{"compound": "GaN", "system": "beryllium substitutional on gallium next to an indium substitutional on gallium, charge 0, spin 1/2, about C1 symmetry, nucleus: Ga with 4 N at 1.93 to 1.96 Å, 1.94 Å from the atom with the most spin", "method": "DD-PBE0 on HSE06 geometries", "remark": "the isotropic part lacks core polarization", "isotropic hyperfine parameter a(⁶⁹Ga) [MHz]": -91.8, "Ga-69 dipolar hyperfine constant A_dip (A∥ = A_iso + 2A_dip) [MHz]": -0.80}